formula & symmetry & system & theory & result \\
\hline
In₃AgPdIrY₃ & #143 & neutral iridium interstitial, 27 atoms per supercell & HSE06 hybrid DFT & electronic DOS in a window of about ±0.4 eV centered on the Fermi energy 0.423 states/eV per atom \\
SnSbAs₂ & #160 & lead atom occupying an antimony lattice site, 1/7 substitution & DFT-LDA & electronic DOS in a window of about ±0.4 eV centered on the Fermi energy 0.404 states/eV per atom \\
Sn₂In₆AgAu₇ & #25 & bismuth atom occupying a tin lattice site (next to 2 Ag and 5 Au), 1/4 substitution & GAM & electronic DOS in a window of about ±0.4 eV centered on the Fermi energy 0.322 states/eV per atom \\
MnCoPd2Ni8 & I4mm & - & DFT (PBEsol) & electronic DOS in a window of about ±0.4 eV centered on the Fermi energy 1.388 states/eV per atom; degree of spin polarisation around EF -44.45 %; Hill-averaged shear modulus GH 97.65 GPa; Young's modulus (Voigt–Reuss–Hill average) 253.7 GPa; maximum phonon frequency at Γ (simulation cell) 288.7 cm-1; highest spin moment of any atom 3.201 μ_B \\